Calculated properties

monoclinic Zr₂TiPdSi₄ (Pm); PBEsol; DOS within ~0.4 eV of EF 0.580 states/eV per atom
pyrite-type MgTe₂(111) slab, film thickness 8.2 Å; PBE+D3(BJ); work function 4.9 eV
trigonal ordered In₀.₅Ga₀.₅As(112̄0) slab (P3m1), film thickness 8.4 Å; HSE06+D3(BJ); calculated lowest direct bandgap 1.748 eV; vs measured: bulk In0.5Ga0.5As (alloy, F-43m): band gap 0.81 eV
Nb2CN (Pm), B substituting for C (site 1 of 4), 12.5% B; PBEsol; DOS within ~0.4 eV of EF 0.379 states/eV per atom
rhombohedral PdAu(112̄0) slab (R3̄m), film thickness 8.5 Å; PBEsol; DOS within ~0.2 eV of EF 1.033 states/eV per atom
BiSb (R3m), neutral Bi vacancy, 32-atom cell, Bi-rich; PET-MAD-S 1.6+D3(BJ) (machine-learned potential); formation energy E_f 1.9 eV
Mo3GeSi5 (Cm); PBE; V/N 14 Å^3/atom
rhombohedral NaAgClBr(112̄0) slab (R3m), film thickness 4.1 Å; PBEsol; calculated lowest direct bandgap 2.690 eV
tetragonal Rb₂TeBr₅Cl (I4mm); MACE-MPA-0 (machine-learned potential); highest zone-center phonon frequency of the computed cell 233.3 cm^-1
NbSi3C4 (P3m1), neutral Li interstitial, 32-atom cell; r²SCAN; DOS within ~0.4 eV of EF 0.279 states/eV per atom
monoclinic CoAuSb₄ (P2/m); PBEsol; shortest interatomic distance d_min 2.451 Å
Y2AuCuSb4 (P-4m2), neutral Y-on-Cu antisite, 32-atom cell; PBEsol; DOS within ~0.4 eV of EF 0.270 states/eV per atom
tetragonal Na₂HgO₂(110) slab (I4/mmm), film thickness 4.9 Å; PBE0@PBE; EA 2.1 eV
hexagonal BaTaS₃(101̄0) slab (P6₃/mmc), film thickness 18.0 Å; PET-OMat-S (machine-learned potential); E_surf 0.2 J/m^2
FeSi-type RuSi; PBEsol; E_f -0.7 eV per atom; vs measured: RuSi (phase not stated): formation enthalpy -67 kJ/mol (298 K)
cubic Laves phase ZrMo₂, Sc substitutional on Zr (Sc_Zr), 1 of 8 replaced; LDA; DOS within ~0.4 eV of EF 0.694 states/eV per atom